DFT results

Formula & Space group & Method & Main component Vzz of the iodine EFG tensor [10²¹ V/m²] & ηQ(I) & ¹²⁷I NQR frequency ν2 (±3/2 ↔ ±5/2) [MHz] \\
\hline
HI & No. 81 & r²SCAN+rVV10 & 94.55 & 0.19 & 468.3 \\